Calculations on CdO4Sc2 (space group No. 227) with r2SCAN yield a formation energy of -3.12 eV per atom. With r2SCAN+U, we obtain for Cd2FeNbO6 (space group R3) a bulk modulus of 164 GPa.